Calculated properties

Formula  Symmetry  Theory  r2SCAN gap without SOC [eV]
C8H16N2O8S2  No. 2  DFT (r2SCAN)  3.66